According to r2SCAN+rVV10, NaInNpS4 in Imma has a DOS effective mass m_d* of the conduction band of 8.9 m_e, a CB effective density of states at 300 K of 6.6e+20 cm^-3, an energy separation to the next conduction band of the same spin of 0.18 eV, a m_h* of 8.6 m_e, a valence band DOS mass of 11 m_e and an effective density of states at the valence band edge at 300 K of 9.3e+20 cm^-3. According to r2SCAN+rVV10, C14H16N6O2 in Cc has an E(VB) − E(VB−1) of 0.00 eV.